DFT results

RbClF₆ (R3̄) by HSE06 => computed Eg^dir 4.63 eV, computed band gap including spin-orbit coupling 4.57 eV
GdBrF₂ (R3̄m) by HSE06 => computed Eg^dir 6.09 eV
TiCu₂Tl₂S₄ (P4₂/mcm) by r2SCAN => computed Eg^dir 1.58 eV, computed band gap including spin-orbit coupling 1.04 eV
VTl₃F₆ (R3̄m) by GW (G₀W₀@r²SCAN) => computed Eg^dir 4.19 eV, absolute energy difference between the majority- and minority-spin VBMs 2.77 eV, separation of the spin-resolved conduction band edges Ec↑ and Ec↓ 0.00 eV, Z_VBM 0.73, quasiparticle residue at the bottom of the conduction band 0.72
UEuSr₂O₆ (P2₁/c) by HSE06 => computed Eg^dir 1.55 eV
TaK₃Po₂Se₂ (Fmm2) by HSE06 => computed Eg^dir 1.93 eV, computed band gap including spin-orbit coupling 1.58 eV, computed smallest same-k valence-to-conduction gap with SOC 1.58 eV
Sn6SiO8 (F-43m) by HSE06 => computed Eg^dir 2.57 eV, computed band gap including spin-orbit coupling 2.20 eV, computed smallest same-k valence-to-conduction gap with SOC 2.54 eV
MnMg₂SrH₈ (P3̄m1) by HSE06 => computed Eg^dir 2.95 eV
Rb3Tl2InCl6 (C2/m) by r²SCAN+rVV10 => computed Eg^dir 3.27 eV, computed band gap including spin-orbit coupling 3.04 eV
ordered Rb₀.₅Na₀.₅GaBr₄ (R3̄) by r²SCAN+rVV10 => computed Eg^dir 4.08 eV
Ti₄K₄OI₁₂ (Cm) by r²SCAN+U+rVV10 => computed Eg^dir 1.26 eV, computed band gap including spin-orbit coupling 1.20 eV
Rb2NbCl4F2 (C2/m) by r²SCAN+rVV10 => computed Eg^dir 1.29 eV
BaCeP₂O₈ (C2) by HSE06 => computed Eg^dir 3.06 eV, computed band gap including spin-orbit coupling 2.90 eV, computed smallest same-k valence-to-conduction gap with SOC 2.94 eV
Li2MnSiS4 (Pna21) by HSE06 => computed Eg^dir 3.84 eV
ULiIBr₄ (C2/m) by HSE06 => computed Eg^dir 2.76 eV
PuTlSiS₄ (P1̄) by r²SCAN+rVV10 => computed Eg^dir 0.80 eV, computed band gap including spin-orbit coupling 0.61 eV
Ca2(CO3)F2 (Pbcn) by GW (G₀W₀@r²SCAN) => computed Eg^dir 9.39 eV, Z_VBM 0.81, quasiparticle residue at the bottom of the conduction band 0.84
TiPN₃ (Amm2) by HSE06 => computed Eg^dir 1.74 eV, computed band gap including spin-orbit coupling 1.73 eV
CoYF₅ (C2/c) by HSE06 => computed Eg^dir 5.16 eV
VKRb₂H₆ (Fm3̄m) by r2SCAN => computed Eg^dir 1.03 eV
InFeBa₂O₅ (Imma) by HSE06 => computed Eg^dir 3.12 eV
BiAlV2O8 (P-3m1) by HSE06 => computed Eg^dir 4.09 eV, computed band gap including spin-orbit coupling 3.25 eV, computed smallest same-k valence-to-conduction gap with SOC 3.42 eV
USr₂Rb₃Se₆ (C2/m) by HSE06 => computed Eg^dir 2.33 eV
CsMgPdCl6 (C2) by r²SCAN+rVV10 => computed Eg^dir 0.81 eV